At the rev-vdW-DF2 level, a 6-atom Ag cluster on α-cristobalite SiO₂(101) at 4.9 F nm⁻² (putative global minimum, unreacted with the surface) (remark: the same calculation in r2SCAN+rVV10 missed its lab check; the program warned about an electronic state) shows a dissociation energy for loss of one atom as an isolated adatom of 2.21 eV.